Simulation summary

1. HfGeSi$_{4}$N$_{8}$ (Pm): DFT (PBE) (remark: doubtful: it includes the strain energy of another functional's geometry) enthalpy of mixing ΔH$_{mix}$ from the P21/m end members GeSi$_{2}$N$_{4}$ and HfSi$_{2}$N$_{4}$ 30.90 meV/atom